Simulation summary

amorphous SiO2 with 4.1 OH per nm², (2,4-dimethylpentadienyl)(ethylcyclopentadienyl)ruthenium adsorbed on a full inhibitor layer of acetic acid (bound by AcOH + OH* → C2H3O2* + H2O; 3.4 per nm²), 1.45 nm² cell / transition-state theory on ωB97M-V//r2SCAN+rVV10 (remark: not checked against measurements; crowded by its periodic images; one patch of a glass that a learned potential made; the slab has a lower form; with estimated vibrations) / Arrhenius activation energy of molecular desorption at 250 °C: 0.76 eV / log10 of the molecular desorption rate constant in s⁻¹ at 150 °C: 9.9 / log10 of the molecular desorption rate constant in s⁻¹ at 250 °C: 11.6 / log10 of the molecular desorption rate constant in s⁻¹ at 350 °C: 12.8
bare Ru(0001), (1-ethyl-1,4-cyclohexadiene)(ethylbenzene)ruthenium adsorbed on a full inhibitor layer of aniline (bound by aniline → C6H6N* + ½ H2; 1.9 per nm²), less one molecule per cell,, 1.57 nm² cell / transition-state theory on optB88-vdW//r2SCAN+rVV10 (remark: not checked against measurements; with estimated vibrations) / Arrhenius activation energy of molecular desorption at 250 °C: 2.66 eV / log10 of the molecular desorption rate constant in s⁻¹ at 150 °C: -14.5 / log10 of the molecular desorption rate constant in s⁻¹ at 250 °C: -8.5 / log10 of the molecular desorption rate constant in s⁻¹ at 350 °C: -4.4
amorphous Al2O3 surface bearing 7.2 OH groups per nm², acetone adsorbed, simulation cell cross-section 1.11 nm² / transition-state theory on rev-vdW-DF2//r2SCAN+rVV10 (remark: not checked against measurements; includes a surface proton's move; one patch of a glass that a learned potential made; the slab has a lower form) / Arrhenius activation energy of molecular desorption at 250 °C: 0.91 eV / log10 of the molecular desorption rate constant in s⁻¹ at 150 °C: 7.0 / log10 of the molecular desorption rate constant in s⁻¹ at 250 °C: 9.1 / log10 of the molecular desorption rate constant in s⁻¹ at 350 °C: 10.5 / log10 of the molecular desorption rate constant in s⁻¹ at 450 °C: 11.5
clean W(110), MoOCl4 adsorbed on a full inhibitor layer of acetylacetone (enol) (bound by Hacac → C5H7O2* + ½ H2; 2.7 per nm²), less one molecule per cell,, simulation cell cross-section 1.48 nm² / transition-state theory on r2SCAN+rVV10 (remark: not checked against measurements; with estimated vibrations) / Arrhenius activation energy of molecular desorption at 400 °C: 5.98 eV / log10 of the pre-exponential for desorption of the adsorbed molecule without reaction, in s⁻¹, at 400 °C: 18.0 / log10 of the molecular desorption rate constant in s⁻¹ at 250 °C: -39.7 / log10 of the molecular desorption rate constant in s⁻¹ at 400 °C: -26.8 / log10 of the molecular desorption rate constant in s⁻¹ at 550 °C: -18.7
amorphous HfO2 surface bearing 6.7 OH groups per nm², tetrakis(dimethylamido)hafnium adsorbed, simulation cell cross-section 1.19 nm² / transition-state theory on ωB97M-V//r2SCAN+rVV10 (remark: not checked against measurements; includes a rearrangement of the surface; one patch of a glass that a learned potential made) / Arrhenius activation energy of molecular desorption at 250 °C: 2.11 eV / log10 of the molecular desorption rate constant in s⁻¹ at 150 °C: -1.6 / log10 of the molecular desorption rate constant in s⁻¹ at 250 °C: 3.3 / log10 of the molecular desorption rate constant in s⁻¹ at 350 °C: 6.5 / log10 of the molecular desorption rate constant in s⁻¹ at 450 °C: 8.9
Cu2O(100) with 5.6 bridging OH per nm² (a model of copper's native oxide), HfCl4 adsorbed on a full inhibitor layer of acetic acid (bound by AcOH + OH* → C2H3O2* + H2O; 5.6 per nm²), less one molecule per cell,, 1.43 nm² cell / transition-state theory on rev-vdW-DF2//r2SCAN+rVV10 (remark: not checked against measurements; with estimated vibrations) / Arrhenius activation energy of molecular desorption at 250 °C: 1.37 eV / log10 of the molecular desorption rate constant in s⁻¹ at 150 °C: 1.0 / log10 of the molecular desorption rate constant in s⁻¹ at 250 °C: 4.2 / log10 of the molecular desorption rate constant in s⁻¹ at 350 °C: 6.3
amorphous Si3N4 with 4.3 NH2 and 4.3 NH per 100 Å² of surface, bis(tert-butylimido)bis(dimethylamido)molybdenum adsorbed on a full inhibitor layer of acetylacetone (enol) (bound by Hacac + NH2* → C5H7O2* + NH3; 3.4 per nm²), simulation cell cross-section 1.16 nm² / transition-state theory on HSE06-D3(BJ)//r2SCAN+rVV10 (remark: not checked against measurements; crowded by its periodic images; one patch of a glass that a learned potential made; the slab has a lower form; with estimated vibrations) / Arrhenius activation energy of molecular desorption at 250 °C: 0.78 eV / log10 of the molecular desorption rate constant in s⁻¹ at 150 °C: 10.4 / log10 of the molecular desorption rate constant in s⁻¹ at 250 °C: 12.2
TiN(111), with a full layer of O in the places of the next N, and H on one O in three, dichlorobis(cyclopentadienyl)hafnium adsorbed, 0.93 nm² cell / transition-state theory on rev-vdW-DF2//r2SCAN+rVV10 (remark: not checked against measurements) / Arrhenius activation energy of molecular desorption at 250 °C: 0.83 eV / log10 of the molecular desorption rate constant in s⁻¹ at 150 °C: 8.0 / log10 of the molecular desorption rate constant in s⁻¹ at 250 °C: 9.9 / log10 of the molecular desorption rate constant in s⁻¹ at 350 °C: 11.2 / log10 of the molecular desorption rate constant in s⁻¹ at 450 °C: 12.1